{"formula": "LaAgAuGa2", "sg": "P4/nmm, #129", "xc": "PBEsol", "unit-cell parameter a [Å]": 4.422, "unit cell dimension c [Å]": 10.45, "density [g/cm³]": 9.481, "avg. NN distance rNN [Å]": 2.710}
{"formula": "Zr2FeSi2", "sg": "C2/m, #12", "case": "uniaxially strained by -1.5% along [001]", "xc": "r2SCAN", "unit-cell parameter a [Å]": 9.843, "cell parameter along the b axis [Å]": 3.922, "unit cell dimension c [Å]": 9.323, "density [g/cm³]": 6.162, "avg. NN distance rNN [Å]": 2.454, "shortest Si–neighbor distance in the first coordination shell [Å]": 2.246}